- amorphous GeO2, Si on Ge's site: HSE06 (remark: this method failed its lab check; a learned potential made the glass; the carrier often lies away from the defect; often metastable) σ of ε(0/-2) − E_VBM over sites 0.33 eV
- a-Fe–Ge (60 at.% Fe and 40 at.% Ge): r²SCAN (remark: a learned potential made the glass; some cells are partly ordered) harmonic cV at 500 K 0.389 kJ/(kg K), harmonic cV at 600 K 0.392 kJ/(kg K)
- amorphous hafnium silicon aluminum oxynitride (Si/(Hf+Si+Al) = 0.29, Al/(Hf+Si+Al) = 0.11, N/(N+O) = 0.38): r2SCAN+rVV10 (remark: a learned potential made the glass) mass density 7.343 g/cc, E 154.130 GPa, average cation coordination number 5.226, average distance between bonded atoms 2.002 angstrom, energy of formation -2.643 eV per atom
- amorphous Co0.55Hf0.18Sc0.05B0.22 alloy: r²SCAN (remark: a learned potential made the glass) harmonic cV at 500 K 0.340 kJ/(kg K), harmonic cV at 600 K 0.346 kJ/(kg K)
- a-Ti0.6Ta0.21Nb0.19O2.2: r2SCAN+rVV10 (remark: a learned potential made the glass; this method failed its lab check; its conductivities tend to be low) κAF(100 K) 0.453 W m-1 K-1, κAF(150 K) 0.649 W m-1 K-1, κAF(200 K) 0.790 W m-1 K-1, κAF(250 K) 0.893 W m-1 K-1, κAF(400 K) 1.07 W m-1 K-1, κAF(500 K) 1.12 W m-1 K-1
- a-As0.42Sb0.06Se0.52: r2SCAN+rVV10 (remark: a learned potential made the glass; this method failed its lab check; its conductivities tend to be low) κAF(100 K) 0.136 W m-1 K-1, κAF(150 K) 0.144 W m-1 K-1, κAF(200 K) 0.148 W m-1 K-1, κAF(250 K) 0.150 W m-1 K-1, κAF(400 K) 0.152 W m-1 K-1, κAF(500 K) 0.152 W m-1 K-1
- amorphous Zn54Mg17In15W14 oxide: r²SCAN (remark: a learned potential made the glass) ε(0) 15.743
- amorphous Hf60Lu40 oxynitride with 50% N: r2SCAN+rVV10 (remark: a learned potential made the glass; this method failed its lab check; its conductivities tend to be low) κAF(600 K) 0.853 W m-1 K-1
- amorphous Al82Si18 oxynitride with 50% N: r2SCAN+rVV10 (remark: a learned potential made the glass; this method failed its lab check; its conductivities tend to be low) kAF (T = 300 K) 1.50 W m-1 K-1, coefficient of thermal diffusivity at 300 K 0.639 mm²/s
- a-Ge0.34Te0.4Se0.26: r2SCAN with HSE06's shift (remark: a learned potential made the glass) refractive index at a wavelength of 1550 nm 3.599
- a-Ge0.06Si0.15Te0.25Se0.54: r2SCAN+rVV10 (remark: a learned potential made the glass; this method failed its lab check; its conductivities tend to be low) κAF(100 K) 0.112 W m-1 K-1, κAF(150 K) 0.117 W m-1 K-1, κAF(200 K) 0.119 W m-1 K-1, κAF(250 K) 0.121 W m-1 K-1, κAF(400 K) 0.122 W m-1 K-1, κAF(500 K) 0.123 W m-1 K-1
- a-Ti0.28Mg0.23Cu0.21N0.28: r²SCAN (remark: a learned potential made the glass; the alloy has partly unmixed; some cells are partly ordered) ρ (Kubo-Greenwood, 300 K) 255 μΩ cm
- a-La–O (40 at.% La and 60 at.% O), Cd replacing La (Cd(La)), mean over sites: HSE06 (remark: this method missed its lab check; a learned potential made the glass) E_vert(0→-1) referenced to the valence band maximum 2.61 eV, Ec − E_vert(0→-1) 2.14 eV
- a-Ge0.42Sb0.23Se0.35: r2SCAN+rVV10 (remark: a learned potential made the glass; this method failed its lab check; its conductivities tend to be low) kAF (T = 300 K) 0.184 W m-1 K-1, coefficient of thermal diffusivity at 300 K 0.130 mm²/s
- a-Ge0.47Te0.27Se0.26: r2SCAN+rVV10 (remark: a learned potential made the glass; its conductivities tend to be high) minimum thermal conductivity κ_min at 300 K from the Cahill model 0.32 W m-1 K-1, high-temperature limit of the Cahill-Pohl minimum thermal conductivity 0.33 W m-1 K-1, compressional wave velocity 2.62 km s⁻¹, shear sound velocity 1.45 km s⁻¹
- amorphous Hf59Al41 oxide: r2SCAN+rVV10 (remark: a learned potential made the glass) average Z*(Al) 3.00 e, average Z*(Hf) 4.86 e, average Z*(O) -2.28 e